Computed values

formula & symmetry & case & measured & method & result \\
\hline
orthorhombic Ni7PtCoPd3 & Pmm2 & on the lattice of Fe3CoPtNi7 & - & optB86b-vdW & N(E) within ~0.4 eV of EF 1.379 states/eV per atom; spin polarization around the Fermi energy -56.97 %; highest spin magnetic moment among all atomic sites 1.775 Bohr magnetons \\
cubic HgEu & Pm-3m & started as Pnma & - & r2SCAN meta-GGA & spin polarization around the Fermi energy 74.82 %; highest spin magnetic moment among all atomic sites 6.536 Bohr magnetons; relative energy E_rel vs. the CsCl-type polymorph -1.24 meV atom⁻¹ \\
monoclinic Al3Y2Si2 & C2/m & -3.6% biaxial strain in the (100) plane, other dimensions held & - & HSE06 hybrid DFT & N(E) within ~0.2 eV of EF 0.249 states/eV per atom \\
tetragonal V2NdBaO5 & P4/mmm & on the lattice of BaNdMn2O5 & - & DFT (PBEsol) & nearest-neighbor distance averaged over all atoms 2.113 Å; average distance from the V site to its 5 nearest neighbors 1.969 Å \\
tetragonal Zn2Ir2VTiMg2 & P-4m2 & - & - & r2SCAN meta-GGA & N(E) within ~0.2 eV of EF 0.662 states/eV per atom; Voigt–Reuss–Hill shear modulus 49.97 GPa; aggregate Young's modulus Y (VRH) 135.4 GPa; c11 231.7 GPa; c12 98.99 GPa; c13 135.4 GPa \\
trigonal Zn7PbO8 & P3m1 & +4.5% biaxial strain in the (0001) plane & - & LAK & calculated minimum direct band gap 2.420 eV \\
tetragonal NbHf2AlO8 & I-4m2 & - & - & r2SCAN meta-GGA & ΔHf -3.35 eV atom⁻¹ \\
triclinic GaAgMg2Te3Se & P1 & - & - & PET-OMat-S (machine-learned potential) & mean atomic volume 31.3 A^3/atom \\
Ta3W4 & R3m & - & - & SevenNet-0 (machine-learned potential) & B0 278 GPa \\
tetragonal ordered Sr2Ir2GaSi0.5Ge0.5 & I4mm & +2.4% uniaxial strain along [100] & - & DFT (PBEsol) & N(E) within ~0.4 eV of EF 0.476 states/eV per atom; strain energy 5.833 meV atom⁻¹; uniaxial stress (+ tensile, − compressive) 3.425 GPa \\
hexagonal Au3Fe2Ge & P6_3/mmc & on the lattice of Fe2Cu3Ge & - & r2SCAN meta-GGA & N(E) within ~0.4 eV of EF 0.524 states/eV per atom; spin polarization around the Fermi energy -44.93 %; highest spin magnetic moment among all atomic sites 2.918 Bohr magnetons \\
rhombohedral SbGaF6 & R-3 & - & - & SevenNet-l3i5 (machine-learned potential) & ΔHf -2.49 eV atom⁻¹ \\
SrGa2AsPO7 & R3 & on the lattice of CaGa2AsPO7 & - & r2SCAN meta-GGA & calculated minimum direct band gap 4.156 eV \\
tetragonal Al6MoNb & P4/mmm & - & - & MACE-MPA-0 (machine-learned potential) & c44 122.3 GPa; Poisson's ratio (Hill) 0.234; polycrystalline longitudinal sound velocity 7.793 km/s; isotropic aggregate VS 4.589 km/s; elastic Debye temperature θD 613.8 K \\
trigonal Sn3S2Se4 & P3m1 & - & - & r²SCAN+D3(BJ) & calculated energy band gap 0.96 eV \\
cubic Sn2Ir & Fm-3m & +1.6% biaxial strain in the (001) plane, other dimensions held & - & PET-MAD-S 1.6 (machine-learned potential) & strain energy 7.951 meV atom⁻¹; mean in-plane stress (negative in compression) 3.516 GPa \\
orthorhombic AuPt3Zr2Hf2 & Fmm2 & - & - & r2SCAN meta-GGA & lattice parameter a 7.034 Å; unit-cell edge length b 7.047 Å; c lattice constant 12.29 Å; mass density 14.41 g/cm³; nearest-neighbor distance averaged over all atoms 2.755 Å \\
monoclinic Cu2P2O7 (copper(II) pyrophosphate) & P2_1/c & - & - & DFT (PBEsol) & highest spin magnetic moment among all atomic sites 0.649 Bohr magnetons \\
tetragonal Te (tellurium) & P4_1 & - & Te (P3121): bulk modulus = 23 GPa (298 K) & r²SCAN+D3(BJ) & B0 14 GPa \\
monoclinic Ta3ZrSi3Ge & Pm & - & - & HSE06 hybrid DFT & calculated energy band gap 0.00 eV \\
rhombohedral GeBi6Te10 & R-3m & -1.2% biaxial strain in the (0001) plane & - & HSE06+D3(BJ) & calculated minimum direct band gap 1.055 eV \\
Zr2Sn & I4/mcm & - & - & r2SCAN meta-GGA & mean atomic volume 22.9 A^3/atom \\
monoclinic BiSeBr (bismuth selenobromide) & P2_1/m & - & - & MVS & absorption edge at α = 10 μm⁻¹ 3.173 eV; reflectance at 589 nm 23.48 %; n at 589 nm 2.881; extinction coefficient k at 589 nm 0.000; n at 193 nm 0.917; extinction coefficient k at 193 nm 2.315 \\
trigonal PbBa2S3 & P-3m1 & - & - & PET-OMAD-S (machine-learned potential) & minimum optical phonon frequency ω_min at the Γ point (imaginary modes negative) 35.64 cm⁻¹ \\